Simulation summary

| formula | symmetry | system | functional | remark | result |
|---|---|---|---|---|---|
| B2 PdCu | Pm-3m | Si substituting for Pd, 1 in 16 | r²SCAN+D3(BJ) | - | density of states within about 0.4 eV of the Fermi level 0.493 states/eV per atom |
| Ta2MnRu | #123 | - | MACE-MPA-0 (machine-learned potential) | - | elastic constant C44 93.42 GPa; Poisson's ratio (Hill average) 0.328; longitudinal speed of sound in a polycrystal 5.058 km/s; transverse speed of sound in a polycrystal 2.558 km/s; elastic Debye temperature 345.9 K |
| Na5Cl4Br(110) surface | #12 | film thickness 7.6 Å | DFT (LDA) | - | electron affinity 2.5 eV |
| HfFeP | Pnma | (100) surface, 6.2 Å film | DFT-r2SCAN | - | surface energy 2.5 J/m² |
| Tl2PtCl5Br(100) surface | #107 | film thickness 6.9 Å | DFT-HSE06 | - | ionization energy 7.7 eV |
| Rb2BaSn2Se4 | #12 | - | DFT-r2SCAN | doubtful | hole mass (harmonic mean over directions) 0.683 m_e |
| Cu4TiTe4 | #121 | neutral vacant Ti site (VTi), 36-atom supercell | DFT-r2SCAN | doubtful: the moment doesn't fit the electron count, so bands are partly filled on this k-mesh | net spin moment of the cell 0.767 μB; largest spin moment on one atom 0.070 μB |
| ScHfTaO6(100) surface | #102 | film thickness 4.8 Å | DFT-HSE06 | - | ionization energy 8.8 eV |
| SnGeIn4Te8 | #12 | two-dimensional crystal, 1L nanosheet | DFT-r2SCAN | - | work function 5.2 eV |
| Al3PAs2 | #186 | - | DFT-PBEsol | - | formation energy -0.5 eV per atom |
| PbMn2Br6 | #12 | - | r²SCAN+rVV10 | - | largest spin moment on one atom 4.516 μB |
| Ga6AlAs4Sb3 | Cm | neutral Al-on-Sb antisite (site 2 of 3), 42-atom cell | DFT (LDA) | - | calculated gap between filled and empty levels 0.000 eV |